First-principles data

[PET-OMat-S (machine-learned potential)] CoNi4Ru2Ge4 (P3m1): bulk modulus = 177 GPa
[HSE06 hybrid DFT] B-Ta2O5 (C2/c): calculated band gap = 4.66 eV; vs experiment: Ta2O5 (phase not stated): band gap = 4.2 eV (300 K)
[DFT (PBEsol)] Sc₅Ag₄Al (P4/mmm): energy of formation = -0.34 eV/atom
[DD-r2SCANH] Pb2Hf7O16 (R-3): calculated band gap = 5.13 eV
[HSE06 hybrid DFT] ZnCdSn₄O₆ (Pm), at p = 2.5 GPa: calculated smallest direct gap = 1.796 eV
[MACE-MPA-0 (machine-learned potential)] Nb₄Cu (Fmmm) (remark: without LO-TO splitting): top optical phonon = 209 cm-1
[r2SCAN+D3(BJ)] Hf₂Ta₂S₅Se₃ (P3m1), at p = 3 GPa: volume = 20.4 Å³/atom
[HSE06 hybrid DFT] barium platinate (P6₃/mmc) (remark: doubtful): calculated band gap = 3.56 eV
[MGGAC] PdTe2 (P-3m1), +3% biaxial strain in the (10-10) plane: calculated band gap = 0.00 eV; vs experiment: unstrained PdTe2 (C6, P-3m1): band gap = 0 eV (a metal, no gap)
[PET-OMat-S (machine-learned potential)] SrNiPt₃S₅O₃ (Cm) (remark: without LO-TO splitting): top optical phonon = 500 cm-1
[MACE-MPA-0 (machine-learned potential)] UHg₂ (P6/mmm), biaxial ε_∥ = +3.6%, (0001) plane: lowest optical phonon at the zone centre (negative if imaginary) = 44.16 cm⁻¹
[r2SCAN+rVV10] ScGaAlN₃ (P3m1), under +3.6% shear between [0001] and [112̄0]: energy relative to the unstrained cell = 5.164 meV/atom, shear stress = 4.713 GPa